tetragonal BiTeO (space group I4/mmm, No. 139)
functional: GGA-PBEsol
formation energy: -0.72 eV atom⁻¹